When Ge3Se2Te (010) in P2_1/m, #11 (6.1 Å slab) is calculated with HSE06, the conduction band minimum below the vacuum level is 4.22 eV.
When a sheet of MoWSSe3 is calculated with r2SCAN+D3(BJ)-ATM (remark: doubtful), the conduction band minimum below the vacuum level is 4.05 eV.
We ran HSEsol on a sheet of ordered Hf0.75Ti0.25Se2 in P2/m, #10 (thickness 1 layer) (remark: doubtful: this k-mesh is coarse for a metal) and found that its conduction band minimum below the vacuum level is 5.12 eV.
We ran rVV10 on a sheet of ZrS2Br2 in P-1, #2 (thickness 1 layer) and found that its conduction band minimum below the vacuum level is 4.70 eV.
We ran LAK on a sheet of NiO2 in R-3m (1 layer) and found that its conduction band minimum below the vacuum level is 6.92 eV.
When a sodium atom occupying a calcium lattice site in a sheet of TlCaBr3 (1 out of 6) is calculated with PBEsol (remark: doubtful), the conduction band minimum below the vacuum level is 5.84 eV.
We ran HSE06 on RuYO3 (100) in Pnma, #62 (5.8 Å slab) and found that its conduction band minimum below the vacuum level is 3.53 eV.
When InCa3N3 (0001) in P6_3/m, #176 (12.5 Å slab) is calculated with PBEsol, the conduction band minimum below the vacuum level is 3.24 eV.
We ran PBEsol on ScRbO2 (110) in I-42d, #122 (10.5 Å slab) and found that its conduction band minimum below the vacuum level is 1.53 eV.
When the (100) surface of RbK2H2F in I4/mmm (7.9 Å film) is calculated with PBEsol, the conduction band minimum below the vacuum level is 0.88 eV.
When a sheet of PtLaI is calculated with r²SCAN, the conduction band minimum below the vacuum level is 3.94 eV.
We ran SG4 on HgCd4Se2Te3 (010) in R3m, #160 (9.0 Å slab) and found that its conduction band minimum below the vacuum level is 4.02 eV.
When the (11-20) surface of In2Al2P3As in P3m1 (10.1 Å film) is calculated with r2SCAN+D3(BJ)-ATM, the conduction band minimum below the vacuum level is 3.74 eV.
We ran HSE06+D3(BJ) on a sheet of Na2ZrCl6 in R-3 (2 layers) and found that its conduction band minimum below the vacuum level is 3.94 eV.
When the (001) surface of Sr3Si2As4 in C2/c (9.3 Å film) is calculated with PBEsol, the conduction band minimum below the vacuum level is 3.33 eV.
When the (110) surface of SrSn2Te3 in Pmc21 (12.1 Å film) is calculated with HSE06, the conduction band minimum below the vacuum level is 3.21 eV.
We ran PBEsol on ZnCa4O5 (110) in I4, #79 (10.4 Å slab) and found that its conduction band minimum below the vacuum level is 1.24 eV.
We ran PBEsol on HfTlS2F (010) in P2_1/m, #11 (12.7 Å slab) and found that its conduction band minimum below the vacuum level is 4.51 eV.
We ran r²SCAN on a sheet of SnCl2 in C2/m (1 layer) and found that its conduction band minimum below the vacuum level is 3.91 eV.
When Zn2MgN2 (11-20) in P-3m1, #164 (9.9 Å slab) is calculated with HISS, the conduction band minimum below the vacuum level is 3.09 eV.
We ran HSE06 on Cs2SiH6 (110) in Fm-3m, #225 (11.8 Å slab) and found that its conduction band minimum below the vacuum level is 1.61 eV.
We ran PBEsol on the (001) surface of Ba2GeO4 in I4/mmm (19.4 Å film) and found that its conduction band minimum below the vacuum level is 0.91 eV.
When CdMg2Se3 (010) in Cc, #9 (6.3 Å slab) is calculated with LDA, the conduction band minimum below the vacuum level is 3.89 eV.
When SnCaS2 (101) in P4/nmm, #129 (7.6 Å slab) is calculated with r²SCAN, the conduction band minimum below the vacuum level is 3.82 eV.
When SnGe5 (100) in Cmc2_1, #36 (12.3-Å-thick slab passivated with hydrogen) is calculated with HISS, the conduction band minimum below the vacuum level is 3.19 eV.
We ran PBEsol on the (010) surface of Cd2HgO3 in Imm2 (16.2 Å film) and found that its conduction band minimum below the vacuum level is 5.68 eV.
When a sheet of Na2H6PtO6 in P-3, #147 (thickness 1 layer) is calculated with vdW-DF-cx, the conduction band minimum below the vacuum level is 1.93 eV.
We ran HSE06 on ZnTlCl3 (001) in C2/m, #12 (14.6 Å slab) (remark: doubtful: the cell may not be fully relaxed) and found that its conduction band minimum below the vacuum level is 2.57 eV.
We ran r2SCAN+D3(BJ) on the (100) surface of Rb2NbO3F in I4mm (4.0 Å film) and found that its conduction band minimum below the vacuum level is 0.56 eV.
When the (110) surface of BaPdO3 in C2/m (9.7 Å film) is calculated with PBEsol, the conduction band minimum below the vacuum level is 2.48 eV.
We ran r2SCAN+D4 on a sheet of USb2O6 in C2/m (1 layer) and found that its conduction band minimum below the vacuum level is 4.16 eV.
When the (11-20) surface of InGa2BAs4 in R3m (3.9 Å film) is calculated with r²SCAN, the conduction band minimum below the vacuum level is 3.65 eV.